Simulation summary

crystal & space group & system & method & remark & result \\
\hline
ZrSi$_{2}$ & Cmcm, #63 & Na-for-Zr substitution, chemical potentials bounded by the elemental phases or spontaneous vacancy formation, competing compounds not considered & r²SCAN & not checked against measurements & Na impurity formation energy in the Zr-rich limit, referenced to bulk Na 2.90 eV; Na impurity formation energy in the Si-rich limit, referenced to bulk Na 1.32 eV \\
TiSi & Pnma & interstitial W & r²SCAN & not checked against measurements; it pushes an atom of Si off its site & solution energy of W relative to bulk W 5.92 eV \\
additional Ag atom in organosilicate glass (SiCOH) containing one CH3 group for every three Si & - & total charge +2, E$_{F}$ halfway between the band edges, sample mean over cells with the metal at each cell's lowest-energy site & HSE06 on r²SCAN geometries & not checked against measurements; the glass is a bond-switching model & solution energy with a gas-phase Ag atom as reference 2.91 eV \\
Al$_{2}$Au & Fm$\bar{3}$m, #225 & bound He–vacancy pair, with the vacancy on the Al site,, He at Al vacancy, 7 Al and 6 Au neighbours, vacancy formation included, He gas and elemental Al references & PBEsol on rescaled r²SCAN geometries & not checked against measurements; a site further from the vacancy may bind it more & solution energy without ZPE correction 2.87 eV; solution energy including r2SCAN zero-point energy 2.95 eV \\
Ni$_{3}$Si & Pm$\bar{3}$m, #221 & interstitial Ar, most stable position, referenced to gas-phase Ar & r²SCAN+rVV10 on rescaled r²SCAN geometries & not checked against measurements; the lowest interstitial has a host atom off its site, which may take a high barrier to reach; in the undisturbed crystal it would dissolve less, bind to vacancies more strongly and perhaps move faster; the small cell strains the interstitial, raising its energy & solution energy without ZPE correction 11.86 eV; solution energy including r2SCAN zero-point energy 11.90 eV \\
excess Rh atom in non-crystalline As$_{2}$Se$_{3}$ & - & total charge -1, E$_{F}$ halfway between the band edges, sample mean over cells with the metal at each cell's lowest-energy site & PBEsol on r²SCAN geometries & not checked against measurements; a learned potential made the glass; the guest binds to a flaw of the glass in some cells & solution energy relative to bulk Rh -0.85 eV; solution energy with a gas-phase Rh atom as reference -7.52 eV \\
AlMo$_{3}$ & Pm$\bar{3}$n, #223 & Re-for-Al substitution & PBEsol on r²SCAN geometries & not checked against measurements & defect formation energy of dissolved Re, chemical potentials fixed by bulk Re and bulk Al 1.58 eV \\
ZrB$_{2}$ & P6/mmm, #191 & Ge-for-Zr substitution, chemical potentials bounded by the elemental phases or spontaneous vacancy formation, competing compounds not considered & RPBE on r²SCAN geometries & not checked against measurements; may not be converged with the cell's size & Ge impurity formation energy in the Zr-rich limit, referenced to bulk Ge 5.99 eV; Ge impurity formation energy in the B-rich limit, referenced to bulk Ge 3.01 eV \\
AlTi$_{2}$N & P6$_{3}$/mmc, #194 & Ta-for-Al substitution & r²SCAN & not checked against measurements & defect formation energy of dissolved Ta, chemical potentials fixed by bulk Ta and bulk Al 1.20 eV \\
NiSi$_{2}$ & Fm$\bar{3}$m, #225 & Sn-for-Ni substitution, chemical potentials bounded by the elemental phases or spontaneous vacancy formation, competing compounds not considered & r²SCAN & not checked against measurements & Sn impurity formation energy in the Ni-rich limit, referenced to bulk Sn 5.04 eV; Sn impurity formation energy in the Si-rich limit, referenced to bulk Sn 4.71 eV \\
Mo3Si & Pm-3n & interstitial Ga & PBEsol on r²SCAN geometries & not checked against measurements & solution energy of Ga relative to bulk Ga 6.12 eV \\
ZrN & Fm$\bar{3}$m, #225 & bound He–vacancy pair, with the vacancy on the N site,, He with 3 Zr and 3 N neighbors, including vacancy formation, chemical potentials from gaseous He and pure N & PBEsol on rescaled r²SCAN geometries & not checked against measurements & solution energy without ZPE correction 6.40 eV; solution energy including r2SCAN zero-point energy 6.50 eV \\
gallium interstitial in hydrogenated SiCN glass, 21 at.% hydrogen & - & q = 0, average of the lowest-energy sites of the cells & DD-PBE0 on r²SCAN geometries & not checked against measurements; the glass is a bond-switching model; the guest binds to a flaw of the glass in some cells; the glass settled further in some cells & solution energy with a gas-phase Ga atom as reference -1.61 eV \\
TaSi$_{2}$ & P6$_{2}$22, #180 & vanadium-for-Ta substitution, chemical potentials bounded by the elemental phases or spontaneous vacancy formation, competing compounds not considered & PBEsol on r²SCAN geometries & not checked against measurements & V impurity formation energy in the Ta-rich limit, referenced to bulk V 0.19 eV; V impurity formation energy in the Si-rich limit, referenced to bulk V -1.56 eV \\
MoP & P$\bar{6}$m2, #187 & Ti-for-Mo substitution, chemical potentials bounded by the elemental phases or spontaneous vacancy formation, competing compounds not considered & r²SCAN & not checked against measurements & Ti impurity formation energy in the Mo-rich limit, referenced to bulk Ti -0.95 eV; Ti impurity formation energy in the P-rich limit, referenced to bulk Ti -2.36 eV \\
IrSi & Pnma, #62 & Ag-for-Ir substitution & r²SCAN & not checked against measurements & defect formation energy of dissolved Ag, chemical potentials fixed by bulk Ag and bulk Ir 1.55 eV \\
Ta$_{2}$C & P$\bar{3}$m1, #164 & Ir-for-Ta substitution, chemical potentials bounded by the elemental phases or spontaneous vacancy formation, competing compounds not considered & r²SCAN & not checked against measurements & Ir impurity formation energy in the Ta-rich limit, referenced to bulk Ir 2.03 eV; Ir impurity formation energy in the C-rich limit, referenced to bulk Ir 0.94 eV \\
NbC & Fm$\bar{3}$m, #225 & interstitial F, ground-state site, F source: HF, by-product: H$_{2}$ & PBEsol on rescaled r²SCAN geometries & not checked against measurements; the defect's cell may have distorted, which slightly raises its energy & solution energy without ZPE correction 4.41 eV; solution energy including r2SCAN zero-point energy 4.34 eV \\
NbN & P$\bar{6}$m2, #187 & interstitial O, ground-state configuration, O adjacent to 3 Nb and 6 N, for H$_{2}$O reacting to give dissolved O and free H$_{2}$ & PBEsol on rescaled r²SCAN geometries & not checked against measurements & solution energy without ZPE correction 3.02 eV; solution energy including r2SCAN zero-point energy 2.85 eV \\
excess Ag atom in non-crystalline La$_{2}$Si$_{2}$O$_{7}$ & - & total charge +1, E$_{F}$ halfway between the band edges, sample mean over cells with the metal at each cell's lowest-energy site & DD-PBE0 on r²SCAN geometries & not checked against measurements; a learned potential made the glass; the glass settled further in some cells & solution energy with a gas-phase Ag atom as reference -1.41 eV \\
IrO$_{2}$ & P4$_{2}$/mnm, #136 & Au-for-Ir substitution, chemical potentials bounded by the elemental phases or spontaneous vacancy formation, competing compounds not considered & r²SCAN & not checked against measurements & Au impurity formation energy in the Ir-rich limit, referenced to bulk Au 3.68 eV; Au impurity formation energy in the O-rich limit, referenced to bulk Au 0.83 eV \\
excess Sb atom in non-crystalline Ti$_{38}$B$_{25}$N$_{37}$ & - & largest-void insertion with ionic relaxation, mean of the per-site values & PBEsol on r²SCAN geometries & not checked against measurements; a learned potential made the glass & solution energy relative to bulk Sb 1.60 eV \\
AlNi & Pm$\bar{3}$m, #221 & Be-for-Ni substitution, chemical potentials bounded by the elemental phases or spontaneous vacancy formation, competing compounds not considered & r²SCAN & not checked against measurements & Be impurity formation energy in the Ni-rich limit, referenced to bulk Be 1.32 eV; Be impurity formation energy in the Al-rich limit, referenced to bulk Be 0.26 eV \\
HfB2 & P6/mmm & Sc on Hf's site, rich limits set by the pure elements or spontaneous vacancies, ignoring other compounds & r²SCAN & not checked against measurements; may not be converged with the cell's size & Sc impurity formation energy in the Hf-rich limit, referenced to bulk Sc -0.11 eV; Sc impurity formation energy in the B-rich limit, referenced to bulk Sc -3.32 eV \\
TiSi2 & Cmcm & P trapped at a vacancy of Si, the lowest of the inequivalent Si sites, P next to 2 Si and 6 Ti, including the vacancy's formation, P taken from PH3 with release of H2, removed Si referred to the pure element & r²SCAN+rVV10 on rescaled r²SCAN geometries & not checked against measurements & solution energy without ZPE correction -0.22 eV; solution energy including r2SCAN zero-point energy -0.41 eV \\
an extra Co atom in organosilicate glass (SiCOH) with one methyl group to three Si & - & charge +2, Fermi level at mid-gap, mean over cells' lowest sites & PBEsol on r²SCAN geometries & not checked against measurements; the glass is a bond-switching model & solution energy relative to bulk Co 5.45 eV; solution energy with a gas-phase Co atom as reference -0.37 eV \\
W2C & P-31m & interstitial F, most stable site, F next to 8 C and 6 W, F taken from HF with release of H2 & r²SCAN & not checked against measurements & solution energy without ZPE correction 2.74 eV; ZPE-corrected solution energy 2.66 eV \\
MoC & P$\bar{6}$m2, #187 & Li-for-Mo substitution, chemical potentials bounded by the elemental phases or spontaneous vacancy formation, competing compounds not considered & r²SCAN & not checked against measurements & Li impurity formation energy in the Mo-rich limit, referenced to bulk Li 3.76 eV; Li impurity formation energy in the C-rich limit, referenced to bulk Li 3.33 eV \\
Al$_{2}$Cu & I4/mcm, #140 & vanadium-for-Cu substitution, chemical potentials bounded by the elemental phases or spontaneous vacancy formation, competing compounds not considered & optB86b-vdW on r²SCAN geometries & not checked against measurements & V impurity formation energy in the Cu-rich limit, referenced to bulk V 1.14 eV; V impurity formation energy in the Al-rich limit, referenced to bulk V 0.66 eV \\
Nb4N3 & I4/mmm & Au on Nb's site, the lowest of the inequivalent sites, rich limits set by the pure elements or spontaneous vacancies, ignoring other compounds & RPBE on r²SCAN geometries & not checked against measurements & Au impurity formation energy in the Nb-rich limit, referenced to bulk Au 3.39 eV; Au impurity formation energy in the N-rich limit, referenced to bulk Au 2.02 eV \\
WSi2 & I4/mmm & interstitial Fe & r²SCAN & not checked against measurements; may not be converged with the cell's size & solution energy of Fe relative to bulk Fe 3.74 eV \\
excess Be atom in non-crystalline Ta$_{4}$N$_{5}$ & - & largest-void insertion with ionic relaxation, mean of the per-site values & RPBE on r²SCAN geometries & not checked against measurements; a learned potential made the glass; an estimate, as the glass settled further at some sites & solution energy relative to bulk Be -0.24 eV \\